Calculated properties

KPZn, film with its surfaces parallel to the (11$\bar{2}$0) planes, about 8 Å thick, with Cs for the outermost K
functional: GGA-PBEsol
average nearest-neighbor distance ⟨d$_{NN}$⟩: 2.566 angstrom
geometric thickness (center to center of the outermost atoms): 7.547 angstrom
substituent–host nearest-neighbor distance in the film: 3.448 angstrom